First-principles data

1. Ru4Pt in Immm: DFT-r2SCAN formation energy from the elements 0.04 eV/atom
2. CaPb4Te5 in I4/m: DFT-PBEsol formation energy from the elements -0.62 eV/atom
3. DyNi₂Pb in Fm3̄m: MACE-MPA-0 (machine-learned potential) formation energy from the elements -0.26 eV/atom
4. Na2InAlSe4 in I-4: WC formation energy from the elements -0.94 eV/atom